Simulation summary

| crystal | system | theory | remark | ¹¹⁵In quadrupole coupling C_Q (eQV_zz/h) [MHz] |
|---|---|---|---|---|
| amorphous InGaZnO4 | In atom (bonded to 6 O; 3.65 Å from the defect) at an O vacancy holding one H (charge -1; as H on metal; the missing O was bonded to 1 In, 1 Ga and 2 Zn; nearest metals Ga at 1.7 Å, Zn at 2.0 Å, Zn at 2.4 Å, In at 3.1 Å and Ga at 3.2 Å) | HSE06 on r2SCAN geometries | such values missed their lab check, which had only other elements; a learned potential made the glass; it may ionize in a larger cell; metals trap two of the electrons, and in HSE06 such forms are almost never as stable as charge +1 | 191 |